r2SCAN predicts that face-centered cubic yttrium has a permittivity at 633 nm (ε1) of -4.0 and a permittivity at 633 nm (ε2) of 17.
r2SCAN predicts that La5Co2Al3 (#63) has a formation energy of -0.29 eV/atom.
r2SCAN gives ZrAu4 (#87) a resistivity times mean free path along worst axis of 28.4 ×10⁻¹⁶ Ω m².
r2SCAN predicts that ScTi3S6 (P-1) has a nearest neighbours (Ti–S) of 2.41 Å and a nearest neighbours (Sc–S) of 2.57 Å.